* Br3H5NP (P-1): r2SCAN+D4 density 2.70 g/cm³
* ordered K0.5Na0.5S (P63/mmc): r²SCAN density 1.96 g/cm³, energy above competing phases 19 meV/atom, cohesive energy 3.01 eV/atom
* Sr2PaN2 (P-3m1): vdW-DF-cx density 6.66 g/cm³, states at Fermi level 0.806 per eV per atom
* In6Pd3Rh2 (P4/mmm): PBE density 9.72 g/cm³, cohesive energy 3.73 eV/atom, states at Fermi level 0.57 per eV per atom
* Ba2Hg3I2O4 (C2/m): LDA density 7.31 g/cm³
* thorium diphosphate (R-3): r2SCAN+rVV10 density 3.58 g/cm³, energy above competing phases 55 meV/atom, cohesive energy 6.30 eV/atom; vs observed: ThP2O7 (α, cubic, Pa-3): density 4.06 g/cm³ (powder)
* AgLi2P (P63/mmc): r²SCAN density 4.08 g/cm³, cohesive energy 2.90 eV/atom, states at Fermi level 0.06 per eV per atom
* AlNi2 (P-3m1): r²SCAN density 7.12 g/cm³, energy above competing phases 30 meV/atom, cohesive energy 4.78 eV/atom, states at Fermi level 0.50 per eV per atom
* RaIn2Po4 (I422): r²SCAN density 7.17 g/cm³, energy above competing phases 9 meV/atom, cohesive energy 2.90 eV/atom
* Fe2H6LiTa (Fm-3m), without spin polarization: r²SCAN density 7.62 g/cm³, cohesive energy 3.22 eV/atom, states at Fermi level 0.45 per eV per atom
* L12 La3In (Pm-3m): r²SCAN density 6.73 g/cm³, energy above competing phases 6 meV/atom, cohesive energy 3.93 eV/atom, states at Fermi level 1.18 per eV per atom
* rock-salt HfC (Fm-3m): r²SCAN density 12.66 g/cm³, cohesive energy 8.07 eV/atom, states at Fermi level 0.115 per eV per atom; vs observed: density 12.76 g/cm³ (fcc), cohesive energy 380 kcal/mol